Simulation summary

Formula, System, Theory, Remark, Result
clean Al(111) single-crystal surface, "ordered monolayer of the carboxylic acid C3H6O2 (R-COOH → RCOO* + ½ H2, R = ethyl), 3.63 molecules per nm², 1 per cell", r2SCAN+rVV10 on rev-vdW-DF2 geometries, this kind of calculation missed its lab check; such changes were mostly too negative; a thicker slab binds a little more weakly, work function change upon coating -1.77 eV
clean rutile SnO2 (110) surface, "ordered monolayer of the phosphonic acid C11H23O3P (R-PO(OH)2 → RPO3H* + H*, R = undec-10-enyl, H* on a surface anion), 4.66 molecules per nm², 2 per cell", optB88-vdW on rev-vdW-DF2 geometries, "this kind of calculation missed its lab check; sensitive to the slab's thickness; such changes were mostly too negative; not every molecule is bonded to the surface; protons moved, so the layer isn't quite the equation's product", WF shift vs. uncoated substrate (flat-band vacuum-level step) -1.78 eV